Calculations on Au3CuCl4 (I-42m) with DFT-HSE06 yield a theoretical electronic band gap of 0.93 eV.
With DFT-PBEsol, we obtain for FeAu2Sb (I4/mmm) (remark: not the ground state) a ρ of 13.68 g cm⁻³, an avg. NN distance rNN of 2.815 Å, a unit cell dimension a of 3.981 Å, a c of 8.758 Å and a mean Au-site bond distance (CN = 12) of 2.911 Å.
Calculations on LiAu2ZnAl (P3m1) (at the lattice parameters of MgAu2ZnAl) with DFT-r2SCAN yield an avg. NN distance rNN of 2.582 Å and a mean Li-site bond distance (CN = 12) of 2.929 Å.
With DFT-r2SCAN, we obtain for LaSeF (R-3m) a lowest zone-center optical phonon frequency (negative if imaginary) of 24.88 cm⁻¹, an average electronic part of the relative permittivity of 4.773, a static refractive index n(0) averaged over directions of 2.185 and an extraordinary minus ordinary refractive index of 0.052.